Calculated properties

r²SCAN+rVV10 predicts that SnRu$_{2}$Se$_{4}$ (P1, No. 1) has a heat of formation of -0.44 eV/atom.